First-principles data

## TaNb2Ru2N5 [P3m1, trigonal]
r2SCAN results
DOS within ~0.2 eV of EF: 0.852 states/eV per atom

## MoV2S6 [R-3, rhombohedral], +2.4% uniaxial deformation along [11-20], cell otherwise fixed
rVV10 results
frequency of the lowest Γ-point optical mode (negative values denote imaginary frequencies): -69.63 cm-1

## ordered GaSn0.25Ge0.75Se [Cm, monoclinic]
HSE06+D3(BJ) results
calculated Eg: 0.00 eV

## TiReSSe3 [P3m1, trigonal]
rVV10 results
remark: without LO-TO splitting
top zone-centre optical mode: 303 cm-1

## Hf2MoVN2 [Pm]
revTPSS results
DOS within ~0.2 eV of EF: 0.579 states/eV per atom

## W2MoSi2C5 [P3m1, trigonal]
PBEsol results
frequency of the lowest Γ-point optical mode (negative values denote imaginary frequencies): 46.74 cm-1

## HfAgCu [P4/nmm, tetragonal]
PBEsol results
frequency of the lowest Γ-point optical mode (negative values denote imaginary frequencies): 75.32 cm-1

## Al5C3N [P6_3mc, hexagonal], +1% biaxial strain parallel to (0001)
PBEsol results
frequency of the lowest Γ-point optical mode (negative values denote imaginary frequencies): 80.68 cm-1
average high-frequency dielectric constant: 7.341
n_avg (long-wavelength limit, mean over directions): 2.709

## KPN2 [Fd-3m, cubic]
PBEsol results
incompressibility: 176 GPa

## Zn2HgO3 [R-3m, rhombohedral]
HSE06 results
electron effective mass: 0.26 m_0

## V2Al3 [C2/m, monoclinic], ε_[001] = -1%, uniaxial
r2SCAN results
DOS within ~0.2 eV of EF: 0.342 states/eV per atom
ΔE vs. the undeformed cell: 0.797 meV atom⁻¹
applied uniaxial stress (σ > 0 for tension): -1.711 GPa

## BaPdCuGa [R3m, rhombohedral], +3% biaxial strain parallel to (0001)
HSE06 results
calculated Eg: 0.00 eV